{"formula": "amorphous InGaZnO4 of low density (5.24 g/cm³)", "case": "O atom (bonded to 3 In; 2.55 Å from the defect) at interstitial H (charge -1; as a hydroxyl; nearest metals Zn at 2.3 Å, Zn at 2.6 Å, In at 2.9 Å, In at 3.0 Å and In at 3.3 Å)", "xc": "DFT-r2SCAN", "remark": "not checked against measurements; a learned potential made the glass; metals trap two of the electrons, and in HSE06 such forms are almost never as stable as charge +1; without the cell's charged background, about 0.2 eV higher per unit of positive charge; with the core hole its sign may differ", "initial-state ΔBE(O 1s) vs. the O mean in the defect-free film [eV]": -0.38, "O 1s binding energy shift in the initial-state approximation, relative to the same atom without the defect [eV]": 0.11}